Relaxed structures from a DFT study of these cases:
- a Si dangling bond (backed by two Si and one O) with P in place of the Si near the interface of HfSiO4 on Si(001)
- a Si dangling bond (backed by two Si and one O) near the interface of HfSiO4 on Si(001)

They can include metastable forms and reference structures, such as a clean host or a free molecule. Learned potentials proposed many of the starting structures, and made any amorphous part.

A periodic cell (H3Hf19O88PSi122, charge -2), relaxed in r2SCAN:
233
Lattice="10.8885 0 0 0 10.8885 0 -1.2979 0.0441 32.6726" pbc="T T T"
O 9.252 1.419 0.147
O 1.208 3.928 0.069
O 3.591 6.813 0.071
Si 4.828 5.771 0.428
Si 5.625 10.24 0.444
Si 0.257 5.22 0.455
Si 8.113 2.495 0.636
Si 7.433 8.644 0.629
Si 10.358 0.336 0.691
Si 2.549 7.924 0.722
Si 2.284 2.878 0.756
Si 9.333 4.176 1.739
Si 6.482 1.234 1.765
Si 6.451 6.865 1.797
Si 3.849 4.149 1.905
Si 3.843 9.523 1.857
Si 9.192 9.562 1.887
Si 1.045 1.404 2.051
Si 1.106 6.722 2.06
Si 7.887 5.48 3.096
Si 5.191 2.679 3.155
Si 10.558 8.162 3.228
Si 2.467 10.876 3.241
Si 7.854 0.019 3.283
Si 10.582 2.836 3.3
Si 5.123 8.142 3.288
Si 2.506 5.423 3.389
Si 6.561 4.077 4.509
Si 3.807 1.379 4.587
Si 9.22 1.414 4.612
Si 9.19 6.808 4.576
Si 1.077 9.512 4.579
Si 6.5 9.525 4.629
Si 1.082 4.094 4.695
Si 3.82 6.819 4.708
Si 10.603 0.013 5.929
Si 5.144 0.016 5.973
Si 2.442 2.7 5.998
Si 7.875 2.759 5.968
Si 5.213 5.418 5.957
Si 10.575 5.479 5.974
Si 2.42 8.187 6.001
Si 7.861 8.159 5.977
Si 1.065 1.339 7.343
Si 6.515 1.383 7.32
Si 3.821 4.084 7.323
Si 9.237 4.104 7.35
Si 1.049 6.827 7.34
Si 9.243 9.536 7.31
Si 6.528 6.79 7.361
Si 3.785 9.553 7.359
Si -0.293 2.717 8.695
Si 5.171 2.736 8.695
Si 7.889 5.449 8.738
Si 2.437 5.456 8.661
Si -0.298 8.184 8.701
Si 5.15 8.168 8.706
Si 2.419 10.895 8.73
Si 7.872 10.893 8.67
Si 3.81 1.385 10.048
Si 1.096 4.086 10.027
Si 9.211 1.357 10.053
Si 6.517 4.081 10.092
Si 3.765 6.815 10.062
Si 9.249 6.823 10.085
Si 1.055 9.523 10.084
Si 6.524 9.538 10.065
Si 5.145 0.02 11.414
Si 2.485 2.771 11.402
Si -0.263 5.427 11.398
Si 5.14 5.466 11.419
Si 7.896 8.196 11.447
Si -0.326 10.885 11.413
Si 7.844 2.679 11.454
Si 2.407 8.157 11.452
Si 1.103 1.375 12.664
Si 9.262 4.047 12.737
Si 3.827 4.118 12.839
Si 1.052 6.774 12.813
Si 6.496 6.83 12.772
Si 3.78 9.558 12.777
Si 6.467 1.331 12.861
Si 9.23 9.555 12.854
Si -0.207 2.69 14.048
Si 7.861 5.396 14.043
Si 2.39 0.051 14.092
Si 5.169 8.253 14.149
Si 5.141 2.734 14.242
Si 2.466 5.484 14.192
Si -0.295 8.169 14.186
Si 7.869 10.892 14.258
Si 9.413 1.296 15.44
Si 9.085 6.832 15.426
Si 1.102 4.055 15.458
Si 3.839 6.895 15.54
Si 0.996 9.639 15.476
Si 3.637 1.426 15.552
Si 6.618 4.058 15.555
Si 6.521 9.505 15.69
P 10.097 10.369 16.533
Si -0.501 5.305 16.569
Si 5.611 5.863 16.695
Si 8.392 2.945 16.78
Si 2.694 8.585 16.789
Si 4.89 10.814 16.821
Si 7.309 7.542 16.868
Si 2.137 2.62 17.047
O 9.371 4.201 17.244
O 3.826 9.674 17.539
O 0.3 6.196 17.67
O 1.045 1.671 17.804
O 5.381 0.823 18.11
O 8.101 2.11 18.119
H 5.229 5.496 18.079
O 2.095 8.196 18.271
O 2.766 3.258 18.413
O 7.616 7.522 18.49
Hf 0.586 7.185 19.293
O 3.185 0.672 19.624
Si 4.811 1.03 19.604
O -0.396 0.437 19.814
Hf 1.551 2.162 19.754
O 9.898 8.545 19.778
Hf 3.175 9.446 19.812
Hf 8.849 1.746 19.907
O 9.814 5.901 20.02
O -0.106 3.288 20.129
O 4.149 7.779 20.106
O 5.14 2.47 20.238
O 7.526 0.412 20.304
O 4.38 5.103 20.258
O 1.949 6.271 20.313
Hf 8.249 7.298 20.336
O 1.254 9.243 20.297
O 8.333 3.658 20.478
Si -0.255 9.856 20.469
O 5.218 10.558 20.468
Si 9.734 4.395 20.724
Si 3.518 6.399 20.722
Si 4.234 3.646 20.956
O 2.716 3.191 21.052
O 7.587 8.994 21.259
Si 6.63 10.385 21.417
O 7.039 6.245 21.66
O 1.358 0.972 21.837
O 3.157 9.776 22.023
O -0.627 9.9 22.05
O 9.329 1.683 22.103
O 9.977 4.748 22.305
O 3.601 6.598 22.312
O 9.28 7.373 22.366
O 4.897 3.905 22.476
Si 2.638 0.32 22.646
O 5.732 9.263 22.608
O 6.912 0.574 22.652
O 3.824 1.354 22.905
Si 8.009 1.687 23.105
Hf -0.187 0.431 23.236
Si 9.647 6.042 23.228
Hf 7.327 8.014 23.172
Hf 6.536 5.062 23.285
Hf 4.109 8.228 23.284
O 7.308 3.118 23.366
O 5.719 6.979 23.884
O 2.047 8.013 24
O 1.843 0.032 24.055
Hf 4.57 2.691 24.136
O 8.235 5.886 24.057
O 0.019 6.194 24.215
O 8.891 1.014 24.343
O 7.838 9.131 24.666
Si 1.328 6.842 24.88
O -0.233 10.048 24.928
O 5.679 1.338 25.003
O 5.618 4.402 25.168
O 2.435 5.696 25.224
O 3.939 9.211 25.169
O 3.021 3.14 25.3
Hf 1.71 9.473 25.656
Hf 8.862 10.339 25.75
Si 2.537 4.402 26.189
O 0.963 7.716 26.197
Si 5.909 1.114 26.559
Si 4.513 9.281 26.686
O 7.441 0.681 26.908
O -1.051 1.196 26.949
O 1.081 4.273 26.928
O 5.652 8.188 27.063
O 5.045 10.752 27.055
Hf 5.718 4.428 27.171
O 1.227 10.654 27.192
O 5.64 2.502 27.313
O 3.594 4.611 27.441
O 8.997 9.208 27.393
O 3.179 9.105 27.567
O 7.636 4.72 27.724
Si 0.217 0.779 27.804
O 1.136 2.015 28.402
O 5.2 6.147 28.634
Si 5.809 7.658 28.611
Hf 8.413 1.09 28.655
Hf 0.61 4.096 28.77
O 9.579 3.212 28.881
Si 8.486 8.899 28.881
Si 8.653 4.601 28.974
O 7.399 7.682 28.972
O 3.541 0.84 29.08
O -0.916 5.615 29.052
O -0.579 0.291 29.169
O 7.848 10.266 29.464
Si 2.311 1.695 29.585
O 5.253 3.802 29.566
O 1.626 5.719 29.635
O 4.931 8.56 29.608
Hf 3.359 9.76 29.649
Hf 3.697 5.043 29.683
O 7.193 2.074 29.781
O -1.08 8.505 29.809
O 2.414 3.31 29.893
O 1.619 8.772 29.931
O 7.732 4.553 30.321
Si 6.563 3.396 30.427
Hf 0.182 7.013 30.39
O 1.566 0.681 30.62
Hf 0.198 10.1 30.733
O 3.978 5.393 31.581
O 3.847 10.252 31.566
O -0.939 6.089 31.72
H 6.561 8.282 31.934
O 6.136 3.187 31.965
O -1.041 10.783 32.044
O 0.401 8.422 32.058
H 1.693 2.218 32.34

A periodic cell (H3Hf19O88PSi122, charge -1, net moment 1 μB), relaxed in r2SCAN:
233
Lattice="10.8885 0 0 0 10.8885 0 -1.2979 0.0441 32.6726" pbc="T T T"
O 9.255 1.432 0.149
O 1.217 3.941 0.07
O 3.599 6.824 0.075
Si 4.833 5.778 0.427
Si 5.629 10.249 0.441
Si 0.261 5.228 0.455
Si 8.114 2.506 0.634
Si 7.438 8.655 0.625
Si 10.359 0.348 0.691
Si 2.553 7.933 0.72
Si 2.292 2.887 0.752
Si 9.338 4.187 1.735
Si 6.487 1.242 1.764
Si 6.457 6.875 1.793
Si 3.856 4.158 1.904
Si 3.847 9.533 1.855
Si 9.196 9.572 1.885
Si 1.05 1.415 2.047
Si 1.111 6.732 2.06
Si 7.894 5.492 3.092
Si 5.198 2.69 3.153
Si 10.564 8.175 3.226
Si 2.473 10.888 3.236
Si 7.861 0.03 3.282
Si 10.588 2.848 3.295
Si 5.13 8.153 3.283
Si 2.513 5.433 3.386
Si 6.569 4.09 4.505
Si 3.813 1.39 4.583
Si 9.23 1.426 4.609
Si 9.197 6.82 4.572
Si 1.085 9.527 4.577
Si 6.506 9.536 4.625
Si 1.089 4.105 4.69
Si 3.828 6.831 4.703
Si 10.615 0.03 5.93
Si 5.152 0.027 5.967
Si 2.451 2.713 5.992
Si 7.883 2.771 5.962
Si 5.222 5.43 5.952
Si 10.582 5.491 5.968
Si 2.428 8.2 5.994
Si 7.869 8.171 5.973
Si 1.079 1.358 7.345
Si 6.524 1.395 7.311
Si 3.829 4.096 7.316
Si 9.245 4.116 7.343
Si 1.057 6.84 7.331
Si 9.252 9.549 7.301
Si 6.535 6.802 7.357
Si 3.793 9.564 7.352
Si 2.436 0.019 8.729
Si 7.882 0.017 8.658
Si -0.283 2.738 8.694
Si 5.18 2.747 8.685
Si 2.445 5.47 8.653
Si 7.896 5.458 8.731
Si -0.289 8.197 8.689
Si 5.155 8.18 8.7
Si 3.83 1.4 10.049
Si 9.219 1.37 10.041
Si 1.107 4.112 10.031
Si 6.521 4.092 10.084
Si 3.773 6.822 10.055
Si 9.257 6.838 10.072
Si 1.065 9.532 10.073
Si 6.535 9.55 10.052
Si 5.174 0.032 11.415
Si 7.857 2.696 11.442
Si 2.499 2.786 11.394
Si -0.254 5.462 11.402
Si 5.143 5.472 11.415
Si 2.42 8.172 11.446
Si 7.89 8.193 11.432
Si -0.316 10.896 11.397
Si 1.113 1.387 12.643
Si 9.265 4.074 12.72
Si 3.833 4.126 12.839
Si 1.07 6.803 12.829
Si 6.497 6.832 12.77
Si 3.806 9.565 12.762
Si 9.229 9.559 12.819
Si 6.491 1.354 12.865
Si -0.192 2.718 14.009
Si 7.857 5.4 14.045
Si 2.418 0.071 14.057
Si 5.172 8.249 14.149
Si 2.467 5.484 14.207
Si -0.315 8.177 14.176
Si 7.865 10.876 14.24
Si 5.146 2.741 14.25
Si 9.413 1.341 15.39
Si 9.084 6.825 15.434
Si 1.049 9.65 15.445
Si 3.647 1.419 15.549
Si 1.097 4.046 15.461
Si 3.84 6.895 15.548
Si 6.616 4.064 15.565
Si 6.52 9.499 15.693
Si -0.497 5.3 16.578
Si 5.612 5.869 16.709
P -0.571 10.6 16.665
Si 8.382 2.937 16.79
Si 2.689 8.568 16.811
Si 4.89 10.802 16.823
Si 7.312 7.54 16.884
Si 2.106 2.572 17.033
O 9.364 4.193 17.233
O 3.825 9.657 17.512
O 0.304 6.19 17.672
O 1.029 1.585 17.775
O 5.378 0.804 18.113
O 8.135 2.062 18.108
H 5.238 5.507 18.097
O 2.06 8.211 18.278
O 2.699 3.219 18.404
O 7.615 7.52 18.498
Hf 0.574 7.166 19.315
O 3.177 0.647 19.612
Si 4.803 1.007 19.609
O -0.396 0.413 19.819
Hf 1.532 2.124 19.776
O 9.89 8.534 19.781
Hf 8.838 1.721 19.931
Hf 3.168 9.431 19.867
O 9.808 5.881 20.015
O -0.113 3.265 20.125
O 4.144 7.754 20.075
O 5.126 2.449 20.236
O 7.506 0.392 20.306
O 4.364 5.073 20.252
O 1.948 6.254 20.314
O 1.243 9.212 20.33
Hf 8.235 7.278 20.357
O 8.326 3.64 20.46
Si -0.264 9.833 20.494
O 5.204 10.535 20.474
Si 9.725 4.376 20.721
Si 3.52 6.381 20.717
O 2.704 3.158 21.042
Si 4.224 3.621 20.965
O 7.581 8.978 21.269
Si 6.617 10.364 21.432
O 7.025 6.226 21.66
O 1.354 0.947 21.833
O 3.153 9.763 22.031
O 9.319 1.667 22.099
O -0.647 9.888 22.067
O 9.966 4.727 22.3
O 3.612 6.593 22.302
O 9.275 7.351 22.357
O 4.882 3.886 22.481
O 5.726 9.246 22.614
Si 2.632 0.309 22.658
O 6.904 0.561 22.657
O 3.816 1.345 22.902
Si 8.003 1.673 23.11
Si 9.643 6.023 23.226
Hf 7.327 7.998 23.189
Hf -0.194 0.415 23.259
Hf 6.526 5.041 23.3
Hf 4.112 8.207 23.31
O 7.311 3.109 23.36
O 5.716 6.967 23.9
O 2.051 8 24.005
O 8.229 5.878 24.053
O 1.834 10.91 24.061
Hf 4.55 2.68 24.154
O 0.017 6.184 24.205
O 8.89 1.005 24.344
O 7.836 9.128 24.664
Si 1.324 6.83 24.879
O -0.24 10.038 24.937
O 5.665 1.327 25.007
O 5.606 4.387 25.164
O 2.431 5.683 25.218
O 3.939 9.211 25.172
O 3.001 3.126 25.31
Hf 1.712 9.458 25.677
Hf 8.856 10.331 25.766
Si 2.524 4.396 26.195
O 0.956 7.701 26.196
Si 5.902 1.108 26.565
Si 4.509 9.278 26.691
O 7.436 0.679 26.907
O -1.06 1.191 26.948
O 1.067 4.278 26.93
O 5.645 8.181 27.065
O 5.043 10.745 27.067
Hf 5.709 4.424 27.181
O 1.213 10.648 27.198
O 5.634 2.498 27.313
O 3.585 4.607 27.441
O 8.987 9.194 27.396
O 3.164 9.104 27.557
O 7.626 4.721 27.724
Si 0.208 0.781 27.807
O 1.129 2.017 28.399
O 5.19 6.144 28.634
Si 5.8 7.654 28.615
Hf 8.403 1.095 28.66
Hf 0.6 4.097 28.774
O 9.569 3.215 28.879
Si 8.475 8.897 28.888
Si 8.645 4.605 28.974
O 7.388 7.681 28.981
O 3.534 0.842 29.073
O -0.924 5.618 29.053
O -0.589 0.297 29.172
O 7.838 10.268 29.462
Si 2.306 1.696 29.582
O 5.247 3.803 29.561
O 1.619 5.72 29.637
O 4.916 8.559 29.603
Hf 3.687 5.043 29.686
Hf 3.35 9.765 29.652
O 7.185 2.076 29.787
O -1.089 8.509 29.814
O 2.407 3.311 29.893
O 1.611 8.773 29.927
O 7.724 4.559 30.321
Si 6.555 3.401 30.428
Hf 0.176 7.018 30.388
O 1.564 0.679 30.617
Hf 0.192 10.103 30.732
O 3.978 5.395 31.582
O 3.847 10.259 31.566
O -0.944 6.098 31.721
H 6.568 8.293 31.93
O 6.13 3.197 31.967
O -1.042 10.789 32.047
O 0.402 8.426 32.058
H 1.701 2.226 32.338

A periodic cell (H3Hf19O88PSi122), relaxed in r2SCAN:
233
Lattice="10.8885 0 0 0 10.8885 0 -1.2979 0.0441 32.6726" pbc="T T T"
O 9.252 1.437 0.143
O 1.213 3.946 0.067
O 3.599 6.823 0.073
Si 4.833 5.78 0.435
Si 5.633 10.253 0.444
Si 0.258 5.231 0.457
Si 8.11 2.509 0.633
Si 7.441 8.659 0.622
Si 10.357 0.355 0.689
Si 2.289 2.892 0.747
Si 2.556 7.933 0.723
Si 9.335 4.189 1.733
Si 6.488 1.245 1.766
Si 6.46 6.881 1.791
Si 3.854 4.158 1.903
Si 3.85 9.537 1.852
Si 9.197 9.577 1.882
Si 1.05 1.42 2.043
Si 1.111 6.734 2.061
Si 7.896 5.498 3.088
Si 2.476 0.005 3.229
Si 5.2 2.694 3.152
Si 10.566 8.182 3.223
Si 7.864 0.033 3.28
Si 10.589 2.853 3.289
Si 5.133 8.158 3.279
Si 2.514 5.436 3.385
Si 6.572 4.095 4.499
Si 3.815 1.393 4.577
Si 9.235 1.432 4.603
Si 9.199 6.826 4.567
Si 1.089 9.534 4.571
Si 6.508 9.54 4.622
Si 1.089 4.109 4.686
Si 3.832 6.835 4.698
Si 10.624 0.041 5.923
Si 5.226 5.437 5.945
Si 5.154 0.032 5.96
Si 2.452 2.717 5.984
Si 7.888 2.777 5.955
Si 10.584 5.497 5.961
Si 2.432 8.206 5.987
Si 7.872 8.176 5.968
Si 1.086 1.366 7.345
Si 6.528 1.401 7.301
Si 3.83 4.101 7.302
Si 9.248 4.122 7.336
Si 1.061 6.845 7.321
Si 3.797 9.568 7.345
Si 9.26 9.559 7.285
Si 6.539 6.807 7.352
Si 7.891 0.024 8.642
Si 2.45 5.476 8.639
Si 2.445 0.024 8.725
Si -0.277 2.751 8.691
Si 5.182 2.754 8.67
Si 7.901 5.464 8.724
Si -0.284 8.208 8.672
Si 5.16 8.186 8.694
Si 3.843 1.406 10.041
Si 9.223 1.377 10.028
Si 1.113 4.129 10.026
Si 3.777 6.823 10.044
Si 6.55 9.556 10.036
Si 6.518 4.098 10.069
Si 9.263 6.854 10.055
Si 1.071 9.532 10.062
Si 5.203 0.042 11.4
Si 7.857 2.705 11.422
Si 2.507 2.794 11.379
Si -0.244 5.497 11.391
Si 5.149 5.478 11.407
Si 2.427 8.171 11.434
Si 7.892 8.195 11.422
Si -0.312 10.898 11.379
Si 1.117 1.39 12.614
Si 9.252 4.112 12.674
Si 3.839 9.558 12.723
Si 3.839 4.131 12.828
Si 1.076 6.825 12.845
Si 6.501 6.838 12.768
Si 9.234 9.561 12.803
Si 6.514 1.361 12.867
Si -0.217 2.743 13.931
Si 2.446 0.056 13.991
Si 7.862 5.409 14.044
Si 5.175 8.251 14.147
Si 5.163 2.755 14.241
Si 2.478 5.484 14.207
Si -0.324 8.199 14.189
Si 7.877 10.862 14.239
Si 9.406 1.393 15.334
Si 1.058 4.04 15.407
Si 9.089 6.827 15.446
Si 1.106 9.661 15.41
Si 3.675 1.382 15.496
Si 6.621 4.073 15.571
Si 3.845 6.894 15.554
Si 6.525 9.497 15.699
Si -0.493 5.298 16.585
P -0.206 0.098 16.729
Si 5.619 5.875 16.715
Si 8.385 2.943 16.789
Si 2.701 8.566 16.819
Si 4.894 10.796 16.83
Si 1.99 2.419 16.851
Si 7.316 7.543 16.897
O 9.375 4.189 17.248
O 0.875 1.232 17.332
O 3.834 9.655 17.526
O 0.328 6.172 17.677
O 5.343 0.827 18.116
O 8.186 2.042 18.102
H 5.246 5.512 18.104
O 2.322 2.939 18.347
O 2.049 8.227 18.281
O 7.613 7.532 18.511
Hf 0.566 7.171 19.311
O 3.136 0.644 19.628
Si 4.768 1.002 19.614
O -0.321 0.457 19.831
O 9.894 8.565 19.77
Hf 3.176 9.419 19.896
Hf 8.824 1.721 19.953
Hf 1.493 2.092 19.989
O 9.796 5.887 20.01
O 4.14 7.736 20.079
O 5.075 2.45 20.236
O -0.133 3.263 20.151
O 7.498 0.385 20.305
O 4.32 5.049 20.251
O 1.932 6.258 20.32
O 8.305 3.636 20.448
Hf 8.228 7.292 20.373
O 1.253 9.216 20.351
Si -0.248 9.846 20.499
O 5.188 10.539 20.477
Si 9.694 4.389 20.723
Si 3.503 6.375 20.73
Si 4.226 3.623 21.011
O 2.685 3.174 21.085
O 7.583 8.988 21.28
Si 6.607 10.364 21.446
O 7.031 6.225 21.664
O 1.372 0.948 21.893
O 9.32 1.663 22.107
O 3.156 9.761 22.057
O -0.648 9.911 22.062
O 9.937 4.732 22.299
O 3.609 6.579 22.311
O 9.28 7.363 22.357
O 4.884 3.884 22.504
O 5.722 9.246 22.614
Si 2.653 0.295 22.719
O 6.899 0.572 22.657
O 3.82 1.355 22.922
Si 8.007 1.671 23.123
Si 9.645 6.035 23.228
Hf 7.331 8.005 23.204
Hf -0.198 0.392 23.314
Hf 6.538 5.041 23.331
Hf 4.117 8.193 23.33
O 7.322 3.111 23.371
O 5.721 6.966 23.908
O 2.067 7.992 24.024
O 8.234 5.901 24.063
O 1.838 10.899 24.107
Hf 4.563 2.68 24.202
O 0.032 6.18 24.188
O 8.892 0.996 24.353
O 7.825 9.143 24.67
Si 1.332 6.816 24.885
O 5.666 1.303 25.021
O -0.247 10.018 24.955
O 5.611 4.382 25.172
O 2.433 5.663 25.213
O 3.961 9.211 25.171
O 3.001 3.112 25.333
Hf 1.734 9.431 25.727
Hf 8.853 10.323 25.801
Si 2.52 4.389 26.21
O 0.955 7.676 26.206
Si 5.902 1.096 26.584
Si 4.522 9.266 26.696
O 7.44 0.683 26.923
O 1.061 4.278 26.936
O -1.06 1.179 26.952
O 5.648 8.161 27.067
O 5.058 10.726 27.089
Hf 5.705 4.421 27.214
O 1.199 10.63 27.219
O 5.615 2.493 27.309
O 3.581 4.611 27.448
O 8.977 9.174 27.409
O 3.154 9.098 27.531
O 7.623 4.714 27.736
Si 0.204 0.778 27.821
O 1.13 2.016 28.398
O 5.186 6.142 28.648
Si 5.798 7.649 28.625
Hf 8.404 1.099 28.682
Hf 0.597 4.096 28.784
O 9.567 3.209 28.89
Si 8.471 8.892 28.908
Si 8.644 4.602 28.987
O 7.382 7.678 29
O 3.538 0.846 29.061
O -0.925 5.613 29.06
O -0.592 0.304 29.187
O 7.837 10.268 29.47
Si 2.31 1.697 29.578
O 5.248 3.807 29.55
O 1.618 5.718 29.642
O 4.906 8.566 29.592
Hf 3.678 5.046 29.701
Hf 3.348 9.778 29.666
O 7.172 2.076 29.79
O -1.087 8.51 29.824
O 2.407 3.309 29.895
O 1.615 8.774 29.928
O 7.721 4.556 30.331
Si 6.547 3.403 30.433
Hf 0.178 7.019 30.398
O 1.577 0.67 30.609
Hf 0.195 10.103 30.741
O 3.98 5.391 31.59
O 3.852 10.266 31.566
O -0.948 6.103 31.724
H 6.569 8.298 31.926
O 6.115 3.198 31.969
O -1.04 10.797 32.047
O 0.405 8.429 32.062
H 1.697 2.232 32.329

A periodic cell (H3Hf19O88PSi122), relaxed in HSE06:
233
Lattice="10.8885 0 0 0 10.8885 0 -1.2979 0.0441 32.6726" pbc="T T T"
O 1.201 3.942 0.104
O 3.599 6.821 0.103
O 9.255 1.43 0.168
Si 4.828 5.775 0.449
Si 0.251 5.229 0.479
Si 5.627 10.249 0.465
Si 8.113 2.502 0.643
Si 10.355 0.347 0.712
Si 2.552 7.929 0.737
Si 7.431 8.661 0.652
Si 2.28 2.891 0.771
Si 9.33 4.185 1.747
Si 6.487 1.242 1.777
Si 6.453 6.876 1.808
Si 3.849 4.157 1.919
Si 3.845 9.531 1.87
Si 9.19 9.577 1.906
Si 1.045 1.416 2.064
Si 1.106 6.734 2.077
Si 7.892 5.494 3.1
Si 5.197 2.69 3.16
Si 10.561 8.18 3.238
Si 2.473 10.889 3.244
Si 7.857 0.034 3.295
Si 10.582 2.851 3.302
Si 5.128 8.153 3.292
Si 2.51 5.435 3.397
Si 6.568 4.091 4.506
Si 3.813 1.39 4.585
Si 9.229 1.431 4.614
Si 9.194 6.821 4.576
Si 1.085 9.531 4.581
Si 6.503 9.536 4.629
Si 1.085 4.107 4.694
Si 3.827 6.833 4.709
Si 10.62 0.039 5.927
Si 5.223 5.433 5.949
Si 5.15 0.029 5.965
Si 2.449 2.714 5.987
Si 7.883 2.776 5.961
Si 10.58 5.494 5.966
Si 2.428 8.204 5.993
Si 7.867 8.173 5.972
Si 1.082 1.363 7.345
Si 6.524 1.397 7.302
Si 3.827 4.098 7.302
Si 9.245 4.12 7.338
Si 1.057 6.842 7.323
Si 3.793 9.566 7.347
Si 9.256 9.556 7.284
Si 6.535 6.804 7.352
Si 7.888 0.021 8.638
Si 2.448 5.473 8.635
Si 2.44 0.022 8.723
Si -0.28 2.748 8.687
Si 5.179 2.752 8.666
Si 7.898 5.461 8.722
Si -0.288 8.206 8.669
Si 5.156 8.184 8.69
Si 3.839 1.404 10.034
Si 9.22 1.374 10.021
Si 1.111 4.125 10.018
Si 3.774 6.82 10.037
Si 9.26 6.852 10.048
Si 6.547 9.553 10.027
Si 6.515 4.095 10.063
Si 1.068 9.53 10.056
Si 5.2 0.041 11.386
Si 7.854 2.702 11.412
Si 2.505 2.793 11.369
Si -0.245 5.494 11.376
Si 5.146 5.477 11.396
Si 2.425 8.169 11.424
Si 7.889 8.193 11.41
Si -0.316 10.897 11.369
Si 1.115 1.389 12.6
Si 9.25 4.111 12.657
Si 3.839 9.556 12.707
Si 3.838 4.129 12.815
Si 1.075 6.82 12.828
Si 6.499 6.836 12.753
Si 9.229 9.559 12.788
Si 6.509 1.358 12.852
Si -0.22 2.744 13.911
Si 2.449 0.057 13.972
Si 7.86 5.407 14.024
Si 5.176 8.25 14.128
Si 5.163 2.755 14.223
Si 2.479 5.484 14.189
Si -0.326 8.194 14.164
Si 7.869 10.857 14.221
Si 9.399 1.388 15.306
Si 1.058 4.04 15.385
Si 9.087 6.826 15.421
Si 1.105 9.655 15.377
Si 3.676 1.384 15.476
Si 3.848 6.897 15.53
Si 6.625 4.071 15.55
Si 6.521 9.492 15.682
Si -0.494 5.298 16.558
P -0.207 0.093 16.682
Si 5.624 5.877 16.685
Si 1.98 2.409 16.822
Si 8.388 2.938 16.768
Si 2.701 8.57 16.794
Si 4.891 10.796 16.813
Si 7.321 7.541 16.878
O 9.376 4.186 17.207
O 0.873 1.216 17.263
O 3.827 9.66 17.502
O 0.313 6.17 17.658
O 5.339 0.819 18.104
O 8.2 2.053 18.09
H 5.242 5.509 18.07
O 2.294 2.917 18.323
O 2.052 8.226 18.254
O 7.628 7.528 18.489
Hf 0.577 7.17 19.285
O 3.146 0.65 19.624
Si 4.776 1.004 19.603
O -0.321 0.457 19.814
O 9.908 8.561 19.757
Hf 8.827 1.725 19.943
Hf 3.184 9.425 19.881
Hf 1.507 2.102 19.993
O 9.807 5.888 20.004
O 4.143 7.741 20.05
O 5.08 2.455 20.218
O -0.125 3.262 20.154
O 4.335 5.058 20.246
O 7.497 0.396 20.302
O 1.947 6.263 20.292
O 1.262 9.221 20.322
O 8.321 3.64 20.441
Hf 8.239 7.295 20.355
Si -0.237 9.847 20.48
O 5.194 10.545 20.469
Si 9.706 4.393 20.718
Si 3.512 6.386 20.71
Si 4.242 3.631 21
O 2.702 3.186 21.072
O 7.584 8.989 21.264
Si 6.614 10.367 21.436
O 7.05 6.233 21.659
O 1.378 0.954 21.885
O 3.161 9.768 22.047
O -0.629 9.912 22.04
O 9.322 1.657 22.1
O 9.947 4.739 22.291
O 3.613 6.607 22.286
O 9.285 7.367 22.343
O 4.898 3.884 22.494
O 5.73 9.249 22.605
Si 2.654 0.298 22.711
O 6.909 0.567 22.652
O 3.81 1.361 22.93
Si 8.013 1.667 23.117
Si 9.652 6.043 23.215
Hf 7.339 8.007 23.188
Hf -0.197 0.389 23.301
Hf 6.555 5.04 23.323
Hf 4.126 8.2 23.33
O 7.332 3.108 23.363
O 5.729 6.965 23.886
O 2.081 7.988 24.031
O 8.246 5.905 24.051
O 1.832 10.894 24.09
Hf 4.56 2.691 24.199
O 0.038 6.189 24.171
O 8.9 0.993 24.345
O 7.845 9.129 24.662
Si 1.331 6.819 24.884
O -0.249 10.026 24.946
O 5.66 1.318 25.022
O 5.621 4.384 25.163
O 2.422 5.665 25.226
O 3.954 9.213 25.179
O 3.005 3.125 25.333
Hf 1.726 9.436 25.719
Hf 8.851 10.319 25.796
Si 2.52 4.391 26.217
O 0.944 7.684 26.193
Si 5.9 1.103 26.58
Si 4.506 9.28 26.705
O 7.432 0.673 26.919
O 1.07 4.268 26.948
O 9.815 1.174 26.965
O 5.627 8.175 27.079
O 5.043 10.743 27.082
Hf 5.707 4.427 27.211
O 1.187 10.644 27.2
O 5.631 2.501 27.306
O 3.587 4.612 27.449
O 8.972 9.18 27.414
O 3.142 9.118 27.538
O 7.622 4.72 27.741
Si 0.195 0.775 27.826
O 1.116 2.01 28.411
O 5.178 6.144 28.649
Si 5.782 7.654 28.63
Hf 8.397 1.094 28.679
Hf 0.59 4.091 28.789
O 9.56 3.207 28.887
Si 8.464 8.893 28.91
Si 8.639 4.594 28.99
O 7.366 7.691 28.999
O 3.52 0.84 29.085
O -0.93 5.601 29.074
O -0.598 0.297 29.19
O 7.839 10.267 29.476
Si 2.292 1.691 29.592
O 5.25 3.812 29.562
O 4.887 8.559 29.601
Hf 3.675 5.038 29.713
O 1.608 5.71 29.655
Hf 3.338 9.778 29.691
O 7.171 2.076 29.788
O -1.099 8.502 29.831
O 2.396 3.304 29.896
O 1.601 8.783 29.94
O 7.72 4.548 30.332
Si 6.55 3.397 30.438
Hf 0.164 7.01 30.412
O 1.56 0.669 30.623
Hf 0.178 10.097 30.753
O 3.963 5.386 31.603
O 3.846 10.261 31.589
O -0.948 6.094 31.745
O 6.128 3.187 31.974
H 6.563 8.304 31.958
O 0.407 8.418 32.069
O -1.042 10.781 32.076
H 1.677 2.236 32.345
